SnP$_2$O$_6$ (R3), Si$_\text{P}$ (site 1 of 2), 25% Si-doped / HSE06@PBE / calculated HOMO-LUMO energy gap ΔE$_{HL}$: 1.533 eV / total spin moment per cell: 0.999 μB / largest single-site spin moment (m$_{max}$): 0.147 μB
Mo$_4$S$_3$Se$_3$Te$_2$ (P3m1), Sb$_\text{Mo}$ (site 2 of 4), 25% Sb-doped / rev-vdW-DF2 / calculated HOMO-LUMO energy gap ΔE$_{HL}$: 0.000 eV
In$_2$AlGaSb$_3$As (P1), Hg$_\text{In}$ (next to 1 As and 3 Sb), 1/8 substitution / DFT-LDA / calculated HOMO-LUMO energy gap ΔE$_{HL}$: 0.000 eV
zirconium sulfide (ZrS$_2$), Br$_\text{S}$ in a sheet, 1/24 substitution / GGA-PBEsol / calculated HOMO-LUMO energy gap ΔE$_{HL}$: 0.000 eV
6R-CaGe2 (R-3m) / vdW-DF-cx / calculated HOMO-LUMO energy gap ΔE$_{HL}$: 0.090 eV
rock-salt YN (Fm-3m), Zr substituting for Y, 25% Zr / DFT-LDA / calculated HOMO-LUMO energy gap ΔE$_{HL}$: 0.000 eV
Rb2K2OBr2 (Imm2), Ba substituting for K (6-fold site), 25% Ba / r2SCANh / calculated HOMO-LUMO energy gap ΔE$_{HL}$: 0.000 eV
tungsten molybdenum telluride (WMoTe$_4$) (P$\bar{6}$m2), Mo$_\text{Te}^{0}$ (next to 3 W), calculated in a cell of 24 atoms / optB88-vdW / calculated HOMO-LUMO energy gap ΔE$_{HL}$: 0.000 eV
gallium indium nitride (GaIn$_3$N$_4$) (P$\bar{4}$3m) / DFT-LDA / calculated HOMO-LUMO energy gap ΔE$_{HL}$: 0.169 eV
In$_2$AlP$_2$Sb (I$\bar{4}$m2), Ge$_\text{In}$, 1/10 substitution / vdW-DF-cx / calculated HOMO-LUMO energy gap ΔE$_{HL}$: 0.000 eV
Ga$_2$CS (Cm), Al$_\text{Ga}$ (3-fold site), ε$_{biaxial}$ = +3.6%, strain plane (10$\bar{1}$0) in the ordered-cell basis, doping level 1/16 / HSE06@PBE / calculated HOMO-LUMO energy gap ΔE$_{HL}$: 1.762 eV
BiSbSeTe$_2$ (P$\bar{1}$), Sb$_\text{i}^{0}$, calculated in a cell of 30 atoms / r2SCAN+D4 / calculated HOMO-LUMO energy gap ΔE$_{HL}$: 0.000 eV
SnGeSeTe (R3m), Br substituting for Se, 25% Br / r2SCAN meta-GGA / calculated HOMO-LUMO energy gap ΔE$_{HL}$: 0.000 eV
GeCSi10 (P1), neutral Si vacancy (site 3 of 10), 36-atom cell / DFT-LDA / calculated HOMO-LUMO energy gap ΔE$_{HL}$: 0.000 eV
SnGe$_7$Si$_4$ (P3m1), P$_\text{Si}$ (next to 1 Si and 3 Sn), 25% P-doped / MS2 / calculated HOMO-LUMO energy gap ΔE$_{HL}$: 0.000 eV
tungstenite (WS$_2$) (P6$_3$/mmc), Va$_\text{W}^{0}$, calculated in a cell of 24 atoms / GGA-PBEsol / calculated HOMO-LUMO energy gap ΔE$_{HL}$: 0.000 eV
Si$_2$GeSn (P$\bar{4}$m2) / GGA-PBEsol / calculated HOMO-LUMO energy gap ΔE$_{HL}$: 0.132 eV
MoSeS (P$\bar{3}$m1), Sb$_\text{Se}$ (site 1 of 2), 25% Sb-doped / r2SCAN meta-GGA / calculated HOMO-LUMO energy gap ΔE$_{HL}$: 0.000 eV
In$_4$Al$_2$As$_3$Sb$_3$ (P3m1), Va$_\text{In}^{0}$ (site 3 of 4), calculated in a cell of 36 atoms / HSEsol / calculated HOMO-LUMO energy gap ΔE$_{HL}$: 0.000 eV
AlPO$_4$ (I$\bar{4}$), Cu$_\text{i}^{0}$, 48-atom supercell at -1.5% (001) epitaxial strain / HSE06 hybrid DFT / calculated HOMO-LUMO energy gap ΔE$_{HL}$: 1.135 eV / total spin moment per cell: 1 μB / largest single-site spin moment (m$_{max}$): 0.217 μB
Cu$_2$ZnSnS$_2$Se$_2$ (Fmm2), Va$_\text{S}^{0}$, calculated in a cell of 32 atoms / PBE+D3 / calculated HOMO-LUMO energy gap ΔE$_{HL}$: 0.046 eV
In$_2$Ga$_2$Se$_3$Te (P3m1), In$_\text{Ga}^{0}$ (next to 1 In and 3 Se), calculated in a cell of 32 atoms / vdW-DF-C09 / calculated HOMO-LUMO energy gap ΔE$_{HL}$: 0.163 eV
Si$_3$Ge$_2$Sn (P3m1) / GGA-PBE / calculated HOMO-LUMO energy gap ΔE$_{HL}$: 0.022 eV
rock-salt PbS, S$_\text{Pb}^{0}$, calculated in a cell of 32 atoms / HSE06 hybrid DFT / calculated HOMO-LUMO energy gap ΔE$_{HL}$: 0.076 eV / largest single-site spin moment (m$_{max}$): 0.481 μB
Sn$_3$GeS$_4$Se$_4$ (P$\bar{3}$m1), Ge$_\text{i}^{0}$, calculated in a cell of 36 atoms / HSE06 hybrid DFT / calculated HOMO-LUMO energy gap ΔE$_{HL}$: 0.000 eV
BiSb$_3$Te$_6$ (Cm) / PBEsol+D3(BJ) / calculated HOMO-LUMO energy gap ΔE$_{HL}$: 0.056 eV
beta-Si$_3$N$_4$, Va$_\text{N}^{0}$ (site 1 of 2), calculated in a cell of 28 atoms / GGA-PBE / calculated HOMO-LUMO energy gap ΔE$_{HL}$: 0.000 eV
rutile MgF2 (P42/mnm), neutral H interstitial, 24-atom cell / HSE06@PBE / calculated HOMO-LUMO energy gap ΔE$_{HL}$: 4.025 eV / total spin moment per cell: 1 μB / largest single-site spin moment (m$_{max}$): 0.250 μB
In$_4$PAs$_2$Sb (Amm2) / HSEsol / calculated HOMO-LUMO energy gap ΔE$_{HL}$: 0.025 eV
Ge$_4$Si (C2/m), Va$_\text{Si}^{0}$, calculated in a cell of 30 atoms / GFN1-xTB (tight binding) / calculated HOMO-LUMO energy gap ΔE$_{HL}$: 0.000 eV
gallium antimonide (GaSb) (P3m1) / GGA-PBEsol / calculated HOMO-LUMO energy gap ΔE$_{HL}$: 0.017 eV
PbGeSi$_{14}$ (P$\bar{4}$2m), Al$_\text{Si}$ (site 5 of 5), 1/28 substitution / GGA-PBE / calculated HOMO-LUMO energy gap ΔE$_{HL}$: 0.000 eV